Computed values

* trigonal ordered Mg0.5Zn0.5O (P3m1, trigonal), +3% isotropic strain within the (0001) plane: DFT-PBE E(ε) − E(0) 12.35 meV per atom, half-trace of the in-plane stress tensor (compression negative) 5.045 GPa